Computed values

Crystal; Space group; Method; Static dielectric constant
WY2O6; No. 19; DFT (r2SCAN); 18.1